Simulation summary

1. CePd2Al7 (Cmmm, #65): r2SCAN meta-GGA ρ_calc 5.09 g/cc, cohesion energy 4.26 eV atom⁻¹, electronic density of states at the Fermi level N(E_F) 0.421 per eV per atom
2. VBr2 (P-3m1, #164): r2SCAN+rVV10 ρ_calc 4.64 g/cc, energy above the convex hull of competing phases -181 meV atom⁻¹, cohesion energy 3.91 eV atom⁻¹; vs experiment: density 4.58 g/cm³ (hexagonal), cohesive energy 3.81 eV per atom (heats of formation)
3. GdYCo4B4 (P4/mmm): r2SCAN meta-GGA ρ_calc 7.34 g/cc, energy above the convex hull of competing phases 1 meV atom⁻¹, cohesion energy 5.69 eV atom⁻¹, electronic density of states at the Fermi level N(E_F) 0.32 per eV per atom
4. Cs3InBr6 (P2_1/c, #14): GGA-PBE ρ_calc 3.70 g/cc, energy above the convex hull of competing phases 6 meV atom⁻¹, cohesion energy 2.73 eV atom⁻¹